Simulation summary

Task: estimate the result of a mean-field microkinetic model on r²SCAN+rVV10//rev-vdW-DF2 (worse than guessing on published processes) for plasma-free ALD of W metal on W(110) with WOCl4 and cyclohexa-1,3-diene (doses: 10 Pa for 2 s then 100 Pa for 10 s, with 5 s purges, chd: 1,3-cyclohexadiene) (remark: this model missed its lab check; no growth of W; that may be false, as this functional puts deposition too far uphill).
Answer: net GPC (W, 100 °C) 0.00 atoms/nm²